Computed values

r2SCAN gives MnGa12 (Im-3) (remark: doubtful; without LO-TO splitting) a top optical phonon of 176 cm-1.
r2SCAN predicts that a neutral gallium self-interstitial (Ga_{i}) in Ba3Ru4Ga4 (I-42m) (33-atom cell) has a largest shift of a host atom of 0.773 Å.
PBEsol gives ZnCdSe4 (P21/c) a hole mass (harmonic mean over directions) of 0.359 m_e, a shear modulus (Hill average) of 24.18 GPa, a Young's modulus (Hill average) of 64.39 GPa, a highest zone-centre vibration of the computed cell of 261.2 cm⁻¹, an energy of mixing from CdSe2 and ZnSe2 in the Pa-3 structure of 3.544 meV/atom and a Poisson's ratio (Hill average) of 0.332.
rev-vdW-DF2 gives MgAcGeBr (C2/m) a volume of 30.6 Å³/atom.
HSE06 gives Sc substituting for Nb in TaNb2C2 (R-3m) (1 in 14) a density of states within about 0.4 eV of the Fermi level of 0.264 states/eV per atom.
HSE06 gives substitutional arsenic on the gold site (As_{Au}) in Hf4AuGeN2 (P-6m2) (1 in 4) a density of states within about 0.4 eV of the Fermi level of 0.299 states/eV per atom.
r2SCAN gives substitutional indium on the zinc site (In_{Zn}) (next to 12 Zn) in PdZn7 (Fm-3m) (1 in 28) a lattice constant a of 7.690 Å, a mean distance from the doped site to its 12 nearest neighbours of 2.800 Å and a change in volume per atom of 2.090 %.
DD-RSH-CAM gives a substitutional Zn impurity at the B site in GaAlBN$_{3}$ (P2$_{1}$) (on 1 of 6 sublattice sites) a calculated widest gap near the Fermi level of 4.324 eV, a calculated gap between filled and empty levels of 0.000 eV, a net spin moment of the cell of 1 μB and a largest spin moment on one atom of 0.286 μB.
r2SCAN gives RuRhAl2 (P4/mmm) a bulk modulus of 218 GPa.
PBEsol+DMFT predicts that the CuO2Br(11-20) surface (R-3m) (6.3 Å film) has a calculated band gap of 0.00 eV.
r2SCAN gives Ac4Cd4As3PO4 (I4mm) a mean electron mass of 0.18 m_e.
r2SCAN predicts that BiSb7O12 (P1) (remark: doubtful: it includes the strain energy of another functional's geometry) has an energy of mixing from Bi2O3 and Sb2O3 in the P21/c structure of 5.641 meV/atom.
mBEEF gives substitutional palladium on the silver site (Pd_{Ag}) in AgAl7 (Fm-3m) (1 in 4) a density of states within about 0.4 eV of the Fermi level of 0.334 states/eV per atom.
sX-LDA gives As substituting for N (site 1 of 2) in Ba2CN2BrI (Cm) (1 in 8) a calculated widest gap near the Fermi level of 3.247 eV and a calculated gap between filled and empty levels of 3.247 eV.
LDA gives TiSn3S5Se3 (Pm) an energy of formation of -0.63 eV/atom.
r2SCAN gives Cu2HgSnS2Te2 (Fmm2) a lattice constant a of 8.379 Å, a lattice constant b of 8.393 Å and a lattice constant c of 11.66 Å.